Q: What does r2SCAN+U give for FeSbO3 in Cm?
A: The G is 39 GPa and the Young modulus is 101 GPa.

Q: What does r²SCAN give for Te2Se in No. 5?
A: The G is 10 GPa and the Young modulus is 25 GPa.

Task: estimate the r²SCAN result for Al13Mg3O2 in No. 164.
Answer: G 50 GPa and Young modulus 126 GPa

Q: What does r²SCAN give for PtBa3S2 in No. 139?
A: The G is 24 GPa and the Young modulus is 60 GPa.